Within r²SCAN, the chalcopyrite cadmium germanium phosphide (110) surface (remark: on (110), C next to Ge, H to P) is found to have a dissociation barrier of adsorbed CH4 (r2SCAN) of 1.61 eV, an activation barrier Ea for dissociative adsorption of CH4(g) calculated with the r2SCAN functional of 1.518 eV, a DFT-r2SCAN energy of side-by-side CH4 dissociation products of -0.62 eV and a CH4 dissociation TS energy (r2SCAN) of 1.52 eV.
triclinic MoZr15Pb16O48 (No. 1) was studied in r²SCAN, where its volume per atom equals 14.5 Å³ per atom.
trigonal InTl3S2 (No. 156) was studied in r2SCAN+rVV10, where its volume per atom equals 28.3 Å³ per atom.
Within r2SCAN+D4, orthorhombic silicon monoselenide (SiSe) (No. 62) is found to have a shear modulus of elasticity of 18 GPa and a Young's modulus of 43 GPa.
tetragonal NbTi2Ge2 (No. 127) (compare: mixture) was studied in LDA, where its volume in the local-density approximation equals 15.38 Å³ per atom and its LDA formation energy equals -0.704 eV atom⁻¹.
Co3Si (P63/mmc) (no spin) was studied in r²SCAN, where its volume per atom equals 10.1 Å³ per atom.
Within r²SCAN, tetragonal Al3Co4Si (No. 123) is found to have a shear modulus of elasticity of 121 GPa and a Young's modulus of 303 GPa.
tetragonal BeZnO2 (No. 122) was studied in r2SCAN+rVV10, where its theoretical density equals 4.94 g/cm^3, its energy relative to the most stable decomposition products equals 38 meV/atom and its cohesive energy Ec equals 5.10 eV atom⁻¹.
β-hafnium molybdate (No. 15) was studied in G0W0@r2SCAN, where its calculated minimum direct gap minus fundamental gap from G0W0, excluding exciton binding equals 0.08 eV.
Within r²SCAN, orthorhombic VZrP (No. 62) is found to have a theoretical density of 6.27 g/cm^3, an energy relative to the most stable decomposition products of -120 meV/atom, a cohesive energy Ec of 5.80 eV atom⁻¹ and a total density of states (TDOS) at EF of 0.44 per eV per atom.
CoSi15(CN2)8N16 (P1) was studied in r²SCAN, where its ΔHf equals -0.67 eV atom⁻¹.
Within r²SCAN, hexagonal PtHoAs (No. 194) is found to have a volume per atom of 19.8 Å³ per atom.